crystal	space group	case	method	atomic volume [Å³/atom]
HfMoNb2Si4	Pmmm	at 20 GPa	PBE	14.4
rhombohedral Li2HfMoO6	R3	biaxial ε∥ = -0.8%, (0001) plane	PET-OMat-S (machine-learned potential)	11.4
tetragonal CoPt2Ni3Si6	P4mm	biaxial ε∥ = +1%, (001) plane	SevenNet-l3i5 (machine-learned potential)	12.6
monoclinic In3Ga3P2As4	Cm	-	PET-OMat-S (machine-learned potential)	25.7
Ba3ZrSn2O9	P-3m1	-	r2SCAN	14.3
trigonal Li2FeP2Te6	P312	-	PBEsol	25.1
SiGe	P63/mmc	-	PBE	18.4
Al3PAs2	Imm2	-2% uniaxial strain along [010]	PET-OMAD-S (machine-learned potential)	21.8
orthorhombic ordered Sr0.5Ca0.5TiO3	Cmcm	biaxial ε∥ = -2.25%, (010) plane	PBEsol	11.2
LaPb2NbO6	P4/mmm	-	r2SCAN	16.2
tetragonal SnSi5Ge6	P-4m2	-	PBEsol	22.6
orthorhombic ordered W0.75Mo0.25S2	Imm2	-1.5% uniaxial strain parallel to [100]	PBE+D3(BJ)	17.2